Simulation summary

| crystal | space group | system | theory | r2SCAN superconducting transition temperature at a doping of 0.02 electrons per atom [K] | r2SCAN-based critical temperature for superconductivity in anisotropic theory under n-type doping of 0.02 electrons per atom [K] | e-ph coupling parameter for 0.02 excess electrons per atom using the r²SCAN functional | r2SCAN logarithmically averaged phonon energy ħω_log with 0.02 added electrons per atom [meV] |
|---|---|---|---|---|---|---|---|
| As2Te2Se | No. 166 | carriers: electrons, per-atom: 0.02 | r²SCAN | 2.7 | 2.5 | 0.65 | 8.8 |